Relaxed structures from a DFT study of an adatom of F on free-standing monolayer SnSe (puckered)

They can include metastable forms and reference structures, such as a clean host or a free molecule. Learned potentials proposed many of the starting structures, and made any amorphous part.

A slab (FSe50Sn50, charge +1), relaxed in rev-vdW-DF2:
101
Lattice="21.3365 0 0 0 21.9672 0 0 0 19" pbc="T T F"
Sn 17.032 0.108 7.149
Se 19.198 20.151 7.148
Sn 0.036 0.112 7.165
Sn 4.294 0.101 7.327
Sn 12.78 0.099 7.322
Sn 17.085 4.525 7.333
Sn 21.326 4.521 7.331
Sn 17.085 17.669 7.27
Sn 21.325 17.672 7.276
Sn 8.537 0.085 7.375
Se 2.114 2.542 7.441
Se 14.953 2.546 7.446
Se 19.205 2.589 7.427
Sn 4.277 4.502 7.412
Sn 8.539 4.511 7.405
Sn 12.799 4.5 7.406
Sn 0.009 8.903 7.424
Sn 12.826 8.912 7.449
Sn 17.07 8.901 7.42
Sn 0.007 13.272 7.404
Sn 17.071 13.274 7.405
Sn 4.269 17.672 7.386
Sn 8.536 17.653 7.418
Sn 12.802 17.668 7.382
Se 2.153 20.144 7.43
Se 14.919 20.144 7.432
Se 6.405 2.577 7.508
Se 10.666 2.577 7.51
Se 2.148 6.963 7.549
Se 14.926 6.963 7.544
Se 19.204 6.961 7.51
Sn 4.249 8.907 7.45
Sn 8.538 8.882 7.515
Se 19.206 11.338 7.542
Sn 4.28 13.28 7.475
Sn 8.534 13.306 7.476
Sn 12.794 13.277 7.472
Se 2.11 15.75 7.537
Se 14.957 15.742 7.535
Se 19.204 15.723 7.47
Se 6.404 20.121 7.509
Se 10.666 20.118 7.507
Se 6.389 6.93 7.574
Se 10.676 6.937 7.572
Se 2.157 11.334 7.569
Se 6.412 11.342 7.622
Se 10.654 11.334 7.615
Se 14.915 11.337 7.565
Se 6.396 15.721 7.567
Se 10.674 15.724 7.569
Se 17.244 0.179 9.874
Se 21.151 0.167 9.891
Sn 19.201 20.012 9.878
Se 12.818 0.376 10.046
Se 17.219 18.108 9.977
Se 21.184 18.111 9.984
Se 8.539 0.348 10.088
Se 4.256 0.378 10.052
Sn 2.193 2.339 10.135
Sn 14.895 2.326 10.139
Sn 19.201 2.256 10.131
Se 4.184 4.657 10.146
Se 8.536 4.748 10.141
Se 12.879 4.668 10.138
Se 17.08 4.735 10.055
Se 21.326 4.738 10.054
Se 17.077 9.14 10.137
Se 21.332 9.138 10.141
Se 17.076 13.553 10.115
Se 21.332 13.555 10.114
Se 8.536 17.94 10.132
Se 4.236 17.957 10.093
Se 12.84 17.957 10.089
Sn 6.422 2.285 10.219
Sn 10.66 2.284 10.222
Sn 19.205 6.681 10.225
Se 4.269 9.142 10.173
Se 8.532 9.092 10.237
Se 12.804 9.141 10.172
Se 4.231 13.573 10.192
Se 8.538 13.569 10.191
Se 12.835 13.568 10.19
Sn 2.133 15.485 10.247
Sn 14.938 15.48 10.245
Sn 19.206 15.517 10.204
Sn 2.117 19.936 10.16
Sn 6.394 19.868 10.228
Sn 10.684 19.868 10.226
Sn 14.959 19.931 10.163
Sn 2.085 6.677 10.259
Sn 6.395 6.658 10.272
Sn 10.686 6.657 10.269
Sn 14.985 6.678 10.254
Sn 2.125 11.08 10.287
Sn 6.394 11.06 10.329
Sn 10.679 11.06 10.323
Sn 14.954 11.081 10.283
Sn 19.206 11.091 10.261
Sn 6.405 15.509 10.288
Sn 10.669 15.506 10.289
F 19.191 20.162 11.852

A slab (FSe98Sn98, charge +1), relaxed in r2SCAN+rVV10:
197
Lattice="29.1765 0 0 0 31.4461 0 0 0 19" pbc="T T F"
Sn 24.89 0.133 7.201
Sn 0.068 0.125 7.261
Se 27.053 29.718 7.319
Sn 20.78 0.046 7.391
Sn 4.234 0.087 7.429
Sn 24.997 4.567 7.427
Sn 29.154 4.568 7.436
Sn 0.013 27.011 7.417
Sn 25.037 27.025 7.389
Sn 8.373 0.033 7.491
Sn 12.515 0.02 7.505
Sn 16.656 0.021 7.479
Sn 4.195 4.55 7.521
Sn 12.521 4.541 7.532
Sn 16.65 4.55 7.51
Sn 8.389 4.57 7.533
Sn 20.806 4.555 7.476
Sn 20.833 9.035 7.544
Sn 24.992 9.042 7.517
Sn 29.173 9.039 7.532
Sn 0.005 22.469 7.525
Sn 25.015 22.471 7.521
Sn 4.176 27.017 7.497
Sn 8.338 26.973 7.53
Sn 12.509 26.963 7.538
Sn 16.681 26.96 7.517
Sn 20.859 26.994 7.482
Se 27.088 2.684 7.649
Sn 4.153 9.028 7.571
Sn 8.322 9.008 7.616
Sn 12.515 9.047 7.599
Sn 16.677 9.03 7.582
Sn 0.003 13.508 7.574
Sn 4.172 13.51 7.605
Sn 8.324 13.507 7.628
Sn 12.483 13.488 7.642
Sn 16.666 13.519 7.615
Sn 20.831 13.519 7.587
Sn 25.005 13.51 7.568
Sn 0.006 17.982 7.575
Sn 4.174 17.988 7.602
Sn 8.339 18 7.629
Sn 12.496 18.015 7.634
Sn 16.657 17.996 7.621
Sn 20.836 17.992 7.593
Sn 25.009 17.984 7.571
Sn 4.162 22.491 7.575
Sn 8.33 22.503 7.597
Sn 12.506 22.488 7.597
Sn 16.684 22.503 7.592
Sn 20.857 22.497 7.572
Se 2.126 29.685 7.642
Se 22.893 29.653 7.614
Se 2.04 2.638 7.682
Se 6.289 2.706 7.746
Se 18.733 2.68 7.727
Se 22.918 2.673 7.669
Se 27.083 7.165 7.747
Se 27.114 25.157 7.716
Se 18.744 29.6 7.73
Se 10.439 2.674 7.788
Se 14.585 2.662 7.772
Se 6.203 7.09 7.819
Se 18.761 7.143 7.802
Se 2.087 7.153 7.789
Se 10.42 7.168 7.834
Se 14.591 7.166 7.83
Se 22.914 7.159 7.765
Se 2.09 11.632 7.838
Se 22.915 11.642 7.822
Se 27.095 11.632 7.816
Se 22.922 16.12 7.843
Se 27.096 16.117 7.836
Se 2.088 20.613 7.835
Se 22.934 20.615 7.825
Se 27.101 20.609 7.81
Se 6.233 25.125 7.806
Se 10.414 25.106 7.825
Se 14.595 25.096 7.819
Se 18.786 25.113 7.797
Se 2.051 25.176 7.791
Se 22.989 25.172 7.792
Se 6.266 29.633 7.757
Se 10.43 29.596 7.769
Se 14.588 29.592 7.764
Se 6.256 11.634 7.875
Se 10.389 11.597 7.884
Se 14.578 11.632 7.873
Se 18.745 11.647 7.852
Se 2.093 16.116 7.855
Se 6.259 16.12 7.883
Se 10.419 16.139 7.899
Se 14.571 16.128 7.888
Se 18.744 16.125 7.868
Se 6.229 20.642 7.87
Se 10.406 20.629 7.876
Se 14.602 20.63 7.873
Se 18.786 20.641 7.86
Se 28.944 0.164 9.941
Se 25.049 0.326 9.875
Sn 27.197 29.401 9.911
Se 25.176 27.64 10.037
Se 16.679 0.406 10.144
Se 20.841 0.424 10.062
Se 4.19 0.493 10.106
Se 25.009 4.875 10.1
Se 29.14 4.892 10.11
Se 20.907 27.425 10.134
Se 29.104 27.595 10.092
Se 8.364 0.415 10.157
Se 12.519 0.395 10.174
Se 4.068 4.777 10.217
Se 20.87 4.848 10.154
Se 8.344 4.907 10.215
Se 12.52 4.895 10.205
Se 16.685 4.883 10.187
Se 4.152 9.371 10.241
Se 20.845 9.374 10.216
Se 25.003 9.372 10.19
Se 29.168 9.363 10.206
Se 25.012 13.865 10.238
Se 29.173 13.865 10.243
Se 25.018 18.373 10.236
Se 29.173 18.371 10.241
Se 4.123 22.929 10.243
Se 20.902 22.931 10.239
Se 25.038 22.899 10.179
Se 29.164 22.901 10.185
Se 4.133 27.438 10.152
Se 8.325 27.383 10.193
Se 12.512 27.37 10.199
Se 16.697 27.37 10.178
Sn 27.052 2.208 10.3
Sn 22.928 2.257 10.32
Sn 2.214 2.427 10.332
Se 8.284 9.318 10.292
Se 12.503 9.374 10.277
Se 16.688 9.37 10.254
Se 4.161 13.866 10.275
Se 8.334 13.874 10.296
Se 12.486 13.858 10.308
Se 16.666 13.876 10.285
Se 20.844 13.875 10.257
Se 4.158 18.376 10.268
Se 8.32 18.394 10.295
Se 12.504 18.402 10.299
Se 16.684 18.39 10.286
Se 20.855 18.377 10.259
Se 8.308 22.909 10.26
Se 12.506 22.888 10.26
Se 16.71 22.907 10.255
Sn 2.128 29.413 10.329
Sn 22.955 29.384 10.31
Sn 6.334 2.317 10.41
Sn 14.603 2.27 10.438
Sn 18.746 2.292 10.391
Sn 22.938 6.743 10.425
Sn 2.016 6.753 10.447
Sn 27.065 6.767 10.41
Sn 27.097 24.78 10.395
Sn 10.433 29.242 10.442
Sn 14.605 29.235 10.437
Sn 18.784 29.246 10.405
Sn 6.262 29.26 10.427
Sn 10.46 2.271 10.45
Sn 6.268 6.748 10.47
Sn 18.779 6.737 10.461
Sn 10.458 6.772 10.497
Sn 14.609 6.758 10.491
Sn 2.067 11.244 10.502
Sn 6.219 11.238 10.538
Sn 10.398 11.215 10.544
Sn 14.606 11.242 10.537
Sn 18.772 11.245 10.515
Sn 22.924 11.247 10.486
Sn 27.081 11.243 10.479
Sn 2.074 15.739 10.522
Sn 6.243 15.741 10.549
Sn 18.76 15.745 10.534
Sn 22.931 15.741 10.51
Sn 27.091 15.738 10.504
Sn 2.072 20.241 10.504
Sn 6.239 20.249 10.536
Sn 18.769 20.248 10.525
Sn 22.941 20.244 10.494
Sn 27.095 20.247 10.483
Sn 10.415 20.268 10.544
Sn 14.594 20.267 10.54
Sn 2.07 24.765 10.453
Sn 6.238 24.795 10.478
Sn 10.418 24.757 10.498
Sn 14.603 24.757 10.493
Sn 18.786 24.795 10.47
Sn 22.958 24.776 10.452
Sn 10.411 15.744 10.563
Sn 14.577 15.737 10.552
F 26.972 29.8 11.799

A slab (FSe50Sn50, net moment 1 μB), relaxed in rev-vdW-DF2:
101
Lattice="21.3365 0 0 0 21.9672 0 0 0 19" pbc="T T F"
Se 19.203 20.065 6.81
Sn 17.157 21.958 7.046
Sn 21.25 21.958 7.046
Sn 4.243 0.08 7.117
Sn 8.535 0.094 7.126
Sn 12.827 0.08 7.117
Sn 8.535 4.49 7.14
Sn 17.072 4.472 7.123
Sn 21.334 4.472 7.123
Sn 4.24 17.657 7.148
Sn 12.83 17.657 7.148
Se 2.138 2.549 7.189
Se 6.397 2.544 7.217
Se 10.673 2.545 7.216
Se 14.932 2.549 7.189
Se 19.203 2.533 7.202
Sn 4.251 4.487 7.152
Sn 12.819 4.488 7.152
Se 19.203 6.951 7.24
Sn -0.001 8.897 7.19
Sn 4.27 8.896 7.18
Sn 8.535 8.91 7.225
Sn 12.8 8.896 7.18
Sn 17.071 8.897 7.19
Sn 0.003 13.297 7.19
Sn 4.248 13.31 7.215
Sn 8.535 13.286 7.193
Sn 12.822 13.31 7.215
Sn 17.067 13.297 7.19
Se 2.126 15.723 7.244
Se 14.943 15.723 7.244
Sn 8.535 17.663 7.162
Sn 17.148 17.741 7.176
Sn 21.259 17.741 7.176
Se 2.129 20.09 7.222
Se 6.398 20.121 7.219
Se 10.672 20.121 7.219
Se 14.941 20.09 7.221
Se 6.408 6.948 7.258
Se 10.662 6.948 7.258
Se 2.135 6.95 7.251
Se 14.935 6.951 7.251
Se 2.135 11.338 7.281
Se 6.401 11.339 7.281
Se 10.67 11.339 7.281
Se 14.935 11.338 7.281
Se 19.203 11.34 7.274
Se 6.403 15.721 7.266
Se 10.666 15.721 7.266
Se 19.203 15.722 7.273
Se 4.251 0.347 9.835
Se 8.535 0.35 9.846
Se 12.819 0.347 9.835
Se 17.112 0.289 9.795
Se 21.295 0.289 9.795
Se 0 4.731 9.84
Se 17.07 4.731 9.84
Sn 2.089 2.248 9.894
Sn 14.981 2.249 9.894
Sn 19.203 2.247 9.922
Sn 6.391 2.29 9.927
Sn 10.679 2.29 9.927
Se 4.255 4.725 9.871
Se 8.535 4.729 9.86
Se 12.815 4.725 9.871
Se 4.263 9.133 9.893
Se 8.535 9.136 9.935
Se 12.806 9.134 9.894
Se 17.073 9.137 9.902
Se 21.333 9.137 9.902
Se 0.001 13.537 9.902
Se 4.262 13.54 9.924
Se 8.535 13.532 9.909
Se 12.808 13.54 9.924
Se 17.069 13.537 9.902
Se 4.264 17.922 9.868
Se 8.535 17.937 9.876
Se 12.806 17.922 9.868
Se 17.073 17.912 9.899
Se 21.333 17.912 9.9
Sn 2.11 19.86 9.945
Sn 6.392 19.874 9.929
Sn 10.677 19.874 9.929
Sn 14.96 19.86 9.945
Sn 2.127 6.674 9.967
Sn 6.394 6.672 9.968
Sn 10.676 6.672 9.968
Sn 14.943 6.674 9.967
Sn 19.203 6.665 9.953
Sn 2.133 11.08 9.999
Sn 6.395 11.086 9.998
Sn 10.675 11.086 9.998
Sn 14.937 11.08 9.999
Sn 19.203 11.089 9.992
Sn 2.11 15.512 9.961
Sn 6.395 15.477 9.983
Sn 10.674 15.477 9.983
Sn 14.96 15.512 9.961
Sn 19.203 15.493 9.997
Sn 19.203 19.877 10.188
F 19.203 19.751 12.19

A slab (FSe98Sn98, net moment 1 μB), relaxed in r2SCAN+rVV10:
197
Lattice="29.1765 0 0 0 31.4461 0 0 0 19" pbc="T T F"
Sn 25.016 0.002 7.082
Sn 29.169 0.002 7.082
Se 27.093 29.62 7.057
Sn 4.169 0.021 7.234
Sn 20.839 0.021 7.233
Sn 25.015 4.517 7.241
Sn 29.17 4.518 7.242
Sn 8.338 0.033 7.284
Sn 12.505 0.03 7.29
Sn 16.671 0.032 7.282
Sn 4.158 4.524 7.293
Sn 8.336 4.531 7.3
Sn 12.504 4.531 7.309
Sn 16.673 4.531 7.299
Sn 20.851 4.524 7.291
Sn 0.001 9.024 7.302
Sn 4.165 9.019 7.32
Sn 8.327 9.015 7.343
Sn 12.504 9.022 7.345
Sn 16.682 9.015 7.342
Sn 20.844 9.019 7.319
Sn 25.008 9.024 7.302
Sn 0.002 13.516 7.328
Sn 4.172 13.516 7.342
Sn 20.837 13.516 7.341
Sn 25.007 13.516 7.327
Sn 0.001 18.007 7.333
Sn 4.17 18.007 7.344
Sn 20.839 18.007 7.343
Sn 25.008 18.007 7.332
Sn -0.002 22.5 7.313
Sn 4.158 22.512 7.339
Sn 8.331 22.506 7.343
Sn 12.504 22.494 7.342
Sn 16.678 22.506 7.342
Sn 20.851 22.512 7.337
Sn 25.011 22.499 7.312
Sn 4.158 26.988 7.282
Sn 8.334 26.978 7.303
Sn 12.504 26.983 7.311
Sn 16.675 26.977 7.301
Sn 20.851 26.988 7.281
Sn 25.033 27.029 7.275
Sn 29.153 27.029 7.276
Sn 8.337 13.513 7.356
Sn 12.504 13.507 7.363
Sn 16.672 13.513 7.354
Sn 8.338 18.01 7.359
Sn 12.504 18.015 7.362
Sn 16.671 18.009 7.358
Se 2.074 2.648 7.492
Se 22.934 2.647 7.491
Se 27.093 2.638 7.472
Se 6.251 2.658 7.525
Se 18.758 2.658 7.524
Se 22.925 7.148 7.549
Se 27.093 7.154 7.535
Se 27.093 25.133 7.537
Se 2.09 29.591 7.468
Se 6.254 29.608 7.53
Se 10.42 29.606 7.546
Se 14.589 29.606 7.547
Se 18.755 29.608 7.531
Se 22.918 29.591 7.468
Se 10.421 2.66 7.55
Se 14.588 2.66 7.55
Se 2.084 7.148 7.55
Se 6.242 7.137 7.576
Se 10.416 7.15 7.583
Se 18.767 7.137 7.575
Se 14.592 7.15 7.582
Se 2.088 11.644 7.581
Se 6.255 11.642 7.599
Se 10.42 11.635 7.609
Se 14.588 11.635 7.608
Se 18.753 11.643 7.598
Se 22.921 11.644 7.58
Se 27.093 11.644 7.572
Se 2.087 16.136 7.593
Se 6.256 16.136 7.607
Se 10.42 16.141 7.615
Se 14.588 16.141 7.615
Se 18.753 16.136 7.606
Se 22.922 16.136 7.591
Se 27.093 16.136 7.585
Se 2.083 20.629 7.586
Se 6.238 20.643 7.602
Se 10.415 20.629 7.608
Se 14.593 20.629 7.607
Se 18.771 20.642 7.6
Se 22.926 20.629 7.585
Se 27.093 20.627 7.576
Se 2.057 25.143 7.557
Se 6.248 25.111 7.569
Se 10.42 25.113 7.579
Se 14.589 25.113 7.579
Se 18.761 25.111 7.568
Se 22.952 25.143 7.556
Se 25.089 0.276 9.786
Se 29.096 0.275 9.787
Se 4.148 0.407 9.902
Se 8.33 0.411 9.948
Se 16.679 0.411 9.946
Se 20.861 0.407 9.901
Se 25.021 4.874 9.91
Se 29.164 4.874 9.911
Se 4.15 27.381 9.944
Se 20.858 27.381 9.942
Se 25.066 27.461 9.95
Se 12.505 0.407 9.955
Se 4.135 4.856 9.967
Se 8.323 4.883 9.971
Se 12.505 4.894 9.977
Se 16.686 4.884 9.97
Se 20.874 4.856 9.965
Se 4.16 9.381 9.988
Se 8.326 9.377 10.01
Se 12.505 9.378 10.013
Se 16.683 9.377 10.009
Se 20.848 9.381 9.986
Se 25.012 9.383 9.969
Se 29.173 9.383 9.97
Se -0.002 13.884 9.994
Se 4.165 13.885 10.008
Se 8.336 13.885 10.021
Se 12.504 13.885 10.028
Se 16.673 13.885 10.02
Se 20.844 13.885 10.006
Se 25.01 13.884 9.993
Se 4.162 18.387 10.009
Se 8.327 18.393 10.024
Se 12.504 18.391 10.027
Se 16.681 18.393 10.022
Se 20.846 18.386 10.007
Se 25.012 18.384 9.997
Se 29.173 18.385 9.997
Se 4.142 22.908 10.005
Se 8.327 22.89 10.007
Se 12.504 22.884 10.006
Se 16.682 22.889 10.006
Se 20.867 22.908 10.003
Se 25.015 22.89 9.974
Se 29.17 22.89 9.975
Se 8.329 27.375 9.965
Se 12.505 27.375 9.973
Se 16.68 27.374 9.963
Se 29.119 27.461 9.951
Sn 27.093 29.323 9.979
Sn 2.027 2.211 10.139
Sn 22.981 2.21 10.138
Sn 27.092 2.191 10.132
Sn 6.24 2.281 10.187
Sn 10.417 2.275 10.214
Sn 14.592 2.275 10.214
Sn 18.768 2.281 10.187
Sn 2.057 6.74 10.211
Sn 6.224 6.737 10.236
Sn 18.785 6.736 10.235
Sn 22.951 6.74 10.21
Sn 27.092 6.744 10.195
Sn 10.413 6.756 10.244
Sn 14.596 6.756 10.243
Sn 2.077 11.252 10.244
Sn 22.931 11.252 10.243
Sn 27.092 11.254 10.235
Sn 27.092 15.756 10.25
Sn 27.092 20.261 10.244
Sn 2.067 24.774 10.221
Sn 6.242 24.772 10.238
Sn 10.417 24.754 10.247
Sn 14.592 24.754 10.247
Sn 18.767 24.771 10.238
Sn 22.942 24.773 10.22
Sn 27.092 24.772 10.21
Sn 6.241 29.24 10.2
Sn 10.417 29.245 10.214
Sn 14.592 29.245 10.215
Sn 18.768 29.24 10.2
Sn 2.073 29.288 10.156
Sn 22.935 29.287 10.155
Sn 6.241 11.25 10.262
Sn 10.413 11.246 10.271
Sn 14.596 11.246 10.271
Sn 18.768 11.25 10.261
Sn 2.08 15.756 10.257
Sn 6.248 15.754 10.271
Sn 10.419 15.756 10.279
Sn 14.59 15.756 10.279
Sn 18.76 15.755 10.27
Sn 22.928 15.756 10.256
Sn 2.076 20.259 10.252
Sn 6.244 20.26 10.265
Sn 10.417 20.262 10.273
Sn 14.592 20.262 10.273
Sn 18.765 20.26 10.264
Sn 22.932 20.258 10.251
F 27.092 29.505 11.943

A slab (FSe50Sn50, charge -1), relaxed in r2SCAN+rVV10:
101
Lattice="20.8404 0 0 0 22.4615 0 0 0 19" pbc="T T F"
Sn 0.085 4.395 6.847
Sn 4.082 4.395 6.847
Sn 8.312 0.011 6.906
Sn 12.504 0.023 6.901
Sn 16.697 0.011 6.906
Se 2.084 2.548 6.922
Sn 8.304 4.493 6.879
Sn 12.504 4.522 6.876
Sn 16.704 4.493 6.879
Sn 0.01 8.981 6.854
Sn 4.158 8.981 6.854
Sn 8.316 9.014 6.859
Sn 12.504 9.004 6.857
Sn 16.692 9.014 6.859
Sn 0.005 13.53 6.88
Sn 4.162 13.53 6.88
Sn 8.333 13.521 6.871
Sn 12.504 13.538 6.87
Sn 16.675 13.522 6.871
Sn -0.001 18.047 6.923
Sn 4.168 18.047 6.923
Sn 8.322 18.038 6.901
Sn 12.504 18.004 6.893
Sn 16.686 18.038 6.901
Sn 0.066 0.112 6.956
Sn 4.101 0.112 6.955
Se 6.248 2.601 7.141
Se 18.76 2.601 7.141
Se 10.419 2.66 7.134
Se 14.589 2.66 7.134
Se 2.084 7.115 7.104
Se 10.411 7.147 7.106
Se 14.597 7.147 7.106
Se 6.255 7.152 7.103
Se 18.753 7.152 7.103
Se 2.084 11.664 7.116
Se 6.243 11.658 7.112
Se 10.422 11.663 7.107
Se 14.586 11.663 7.107
Se 18.765 11.658 7.112
Se 10.414 16.145 7.129
Se 14.594 16.145 7.129
Se 6.245 16.162 7.144
Se 18.763 16.162 7.145
Se 2.084 16.169 7.152
Se 2.084 20.642 7.179
Se 6.25 20.628 7.175
Se 10.428 20.619 7.162
Se 14.58 20.619 7.162
Se 18.758 20.628 7.175
Se 0.002 4.86 9.523
Se 4.165 4.861 9.523
Se 8.323 4.899 9.533
Se 12.504 4.924 9.534
Se 16.685 4.899 9.533
Se 0.005 9.391 9.515
Se 4.163 9.391 9.515
Se 8.336 9.408 9.519
Se 12.504 9.397 9.515
Se 16.671 9.408 9.519
Se 0.002 13.9 9.545
Se 4.166 13.9 9.545
Se 8.329 13.889 9.535
Se 12.504 13.894 9.533
Se 16.679 13.889 9.535
Se 4.199 0.34 9.627
Se 20.809 0.34 9.628
Se 8.347 0.413 9.569
Se 12.504 0.424 9.558
Se 16.661 0.413 9.569
Se 4.171 18.392 9.589
Se 8.35 18.369 9.565
Se 12.504 18.363 9.562
Se 16.657 18.369 9.565
Se 20.837 18.392 9.589
Sn 6.231 2.261 9.814
Sn 10.415 2.286 9.799
Sn 14.593 2.286 9.799
Sn 18.777 2.262 9.814
Sn 2.084 6.69 9.775
Sn 6.195 6.731 9.768
Sn 18.813 6.731 9.768
Sn 10.401 6.774 9.77
Sn 14.607 6.774 9.77
Sn 2.084 11.248 9.774
Sn 6.243 11.256 9.772
Sn 10.417 11.268 9.767
Sn 14.591 11.268 9.767
Sn 18.765 11.256 9.772
Sn 2.084 15.769 9.808
Sn 6.25 15.763 9.802
Sn 10.414 15.759 9.789
Sn 14.593 15.759 9.789
Sn 18.758 15.763 9.803
Sn 10.421 20.233 9.821
Sn 14.587 20.233 9.821
Sn 6.25 20.259 9.839
Sn 18.758 20.258 9.84
Sn 2.084 20.285 9.857
Sn 2.084 1.992 10.441
F 2.084 0.969 12.153

A slab (FSe50Sn50, charge -1), relaxed in rev-vdW-DF2:
101
Lattice="21.3365 0 0 0 21.9672 0 0 0 19" pbc="T T F"
Se 2.134 2.468 6.771
Sn 8.504 0.053 7.034
Sn 12.802 0.068 7.033
Sn 17.1 0.053 7.035
Sn 0.087 4.359 6.985
Sn 4.18 4.359 6.985
Sn 8.51 4.448 7.026
Sn 17.094 4.448 7.026
Sn 12.802 4.459 7.021
Sn 0 8.826 7.011
Sn 4.267 8.826 7.011
Sn 8.517 8.85 7.014
Sn 17.087 8.85 7.014
Sn 12.802 8.851 7.01
Sn 0.005 13.257 7.025
Sn 4.262 13.257 7.025
Sn 8.538 13.255 7.017
Sn 12.802 13.278 7.022
Sn 17.065 13.255 7.017
Sn 12.802 17.638 7.025
Sn -0.001 17.673 7.049
Sn 4.268 17.673 7.049
Sn 8.506 17.682 7.038
Sn 17.098 17.682 7.038
Sn 0.081 0.157 7.084
Sn 4.186 0.157 7.084
Se 6.399 2.498 7.133
Se 10.665 2.529 7.123
Se 14.938 2.529 7.123
Se 19.205 2.498 7.133
Se 2.133 6.893 7.109
Se 6.406 6.921 7.109
Se 10.667 6.917 7.111
Se 14.937 6.917 7.111
Se 19.197 6.921 7.109
Se 2.134 11.321 7.113
Se 6.395 11.319 7.111
Se 10.668 11.327 7.109
Se 14.935 11.327 7.109
Se 19.209 11.319 7.111
Se 2.134 15.722 7.131
Se 6.389 15.722 7.128
Se 10.661 15.712 7.114
Se 14.943 15.712 7.114
Se 19.215 15.722 7.128
Se 6.397 20.098 7.141
Se 10.674 20.098 7.129
Se 14.93 20.098 7.129
Se 19.207 20.098 7.141
Se 2.134 20.112 7.166
Se 8.54 0.325 9.747
Se 12.802 0.337 9.742
Se 17.063 0.325 9.748
Se 0.012 4.687 9.718
Se 4.255 4.687 9.717
Se 8.53 4.723 9.733
Se 12.802 4.731 9.732
Se 17.074 4.723 9.733
Se 0.003 9.109 9.721
Se 4.264 9.109 9.72
Se 8.535 9.12 9.724
Se 12.802 9.118 9.719
Se 17.069 9.12 9.724
Se 0.002 13.513 9.737
Se 4.265 13.513 9.737
Se 8.526 13.51 9.728
Se 12.802 13.516 9.734
Se 17.078 13.51 9.728
Se 8.538 17.901 9.748
Se 12.802 17.894 9.739
Se 17.066 17.901 9.748
Se 4.284 0.302 9.8
Se 21.319 0.302 9.8
Sn 10.662 2.267 9.833
Sn 14.942 2.267 9.833
Sn 2.134 6.606 9.828
Sn 6.36 6.624 9.822
Sn 19.244 6.625 9.823
Sn 10.658 6.66 9.822
Sn 14.946 6.66 9.822
Sn 2.134 11.039 9.821
Sn 6.399 11.045 9.821
Sn 19.205 11.045 9.821
Sn 10.666 11.058 9.817
Sn 14.937 11.058 9.817
Sn 2.134 15.454 9.839
Sn 6.399 15.451 9.837
Sn 10.662 15.457 9.822
Sn 14.941 15.457 9.822
Sn 19.204 15.451 9.837
Se 0.004 17.909 9.762
Se 4.263 17.909 9.762
Sn 10.662 19.832 9.839
Sn 14.941 19.832 9.839
Sn 6.379 2.248 9.855
Sn 19.225 2.248 9.855
Sn 2.134 19.859 9.882
Sn 6.38 19.867 9.856
Sn 19.223 19.867 9.856
Sn 2.134 2.231 10.226
F 2.134 1.952 12.229
